DFT results

With HSE06 (relaxed in HSE06), we obtain for an interstitial O2 molecule in amorphous Ga-Zn oxide (Ga:Zn = 2:1) (remark: a learned potential made the glass; not checked against measurements, and a related check on crystals missed) a standard deviation of the effective U across sites neighboring voids of 0.45 eV.